Formula & Space group & Case & Method & Remark & Result \\
\hline
In$_{15}$AlTe$_8$S$_{16}$ & Cm & - & HSEsol & - & computed band gap 2.50 eV \\
MgSeO4 & Cmcm & - & r2SCAN, averaged at 300 K, over all directions & - & mean hole mass 2.35 mₑ \\
BiAlTeO$_6$ & P$\bar{3}$1c & (11$\bar{2}$4)-oriented surface & r2SCAN+rVV10 & - & surface energy 1.19 J/m2 \\
AgZn$_3$InS$_5$ (silver zinc indium sulfide) & P1 & interstitial fluorine ($\mathrm{F_{i}}$) & r2SCAN, against HSE06's band edges & - & defect's donor level, below the conduction-band bottom 1.84 eV; defect's acceptor level, above the valence-band top 0.57 eV; defect's deepest level, from the nearer band edge 0.57 eV \\
La$_4$PtO$_8$ (lanthanum platinum oxide) & C2/m & (010)-oriented surface & r2SCAN+U+rVV10 & - & surface energy 1.16 J/m2 \\
LaBiOSe$_2$ & P4/nmm & - & r2SCAN+D4 & - & formation energy -1.94 eV/atom \\
Hf$_6$N$_5$ (hafnium nitride) & C2/m & La as a dilute alloying solute & r2SCAN meta-GGA & - & heat of solution of La 1.65 eV; heat of solution of La at saturation 1.65 eV; change of volume by one atom of La 11.0 Å³ \\
Ag$_2$AlBS$_4$ & I$\bar{4}$ & - & r2SCAN meta-GGA & - & energy of the cheapest swap of two unlike atoms 0.41 eV \\
La$_5$RuSn$_2$ intermetallic & Pbam & (201)-oriented surface & r2SCAN+rVV10 & - & surface energy 0.90 J/m2 \\
AgCuHgSiSe$_4$ & I$\bar{4}$ & interstitial bromine ($\mathrm{Br_{i}}$) & a hydrogen-like model (on r2SCAN's band mass) & a hydrogen-like estimate & defect's donor level, below the conduction-band bottom 0.01 eV; defect's deepest level, from the nearer band edge 0.01 eV \\
CaSn$_4$Te$_5$ (calcium tin telluride) & I4/mmm & - & r2SCAN meta-GGA & - & holes' distance to the next band at their edge 0.48 eV \\
Co3Si & P63/mmc & no spin & r2SCAN meta-GGA & - & density 8.40 g/cm³; cohesive energy 4.79 eV/atom; states at Fermi level 0.964 per eV per atom \\
Sn$_2$As$_2$Te$_5$ & P$\bar{3}$m1 & - & HSE06 hybrid DFT & - & computed band gap 0.29 eV \\
Zr$_4$AlC$_2$ (zirconium aluminum carbide) & Cmcm & (023)-oriented surface & DFT (PBEsol) & - & work function 3.60 eV \\
Cu$_2$GaBSe$_4$ & I$\bar{4}$ & - & HSE06 with spin-orbit coupling where it matters, at 300 K & - & density-of-states mass of the holes in HSE06 0.78 mₑ \\
calcium tetraboride & Pnma & (101)-oriented surface & the study of adsorption in HSE06 (starting from r2SCAN's structures) & - & adsorption energy of O by HSE06 -2.50 eV; adsorption energy of S by HSE06 -3.15 eV; adsorption energy of O less that of S by HSE06 0.66 eV \\